isolated system of one neutral hydrogen atom and one neutral ruthenium atom, lowest electronic state found, unrestricted calculation | scalar-relativistic ωB97M-V (remark: unlike r2SCAN's) | net number of unpaired spins (0.25 Å apart) 1
bare Mo(110), inhibitor layer of HCOOH (bound by HCOOH → CHO2* + ½ H2), 1.54 nm² cell | rev-vdW-DF2//r2SCAN+rVV10 (remark: r2SCAN+rVV10 missed its lab check on layers' densities and losses; the full layer is bonded otherwise than a lone molecule) | saturation coverage (until sites run out or further molecules gain over 1.7 eV less than the first) 7.2 molecules per nm²
gas-phase ion-pair formation e⁻ + InCl2(Me-amd) → InCl(Me-amd)⁺ + Cl⁻ + e⁻, Me-amd: N,N'-dimethylacetamidinato | ωB97M-V//ωB97X-D3(BJ) (remark: not checked against measurements) | thermochemical threshold energy at 0 K 6.86 eV
CpH adsorbed on Si-terminated MnP-type RhSi(011) (axes b < a < c) | detailed balance with unit sticking on r2SCAN+rVV10//rev-vdW-DF2 (remark: the same calculation in rev-vdW-DF2 missed its lab check on binding energies) | log10 of the desorption rate constant in s⁻¹ (200 °C) -2.1 | log10 of the desorption rate constant in s⁻¹ (300 °C) 1.4 | log10 of the desorption rate constant in s⁻¹ (400 °C) 3.9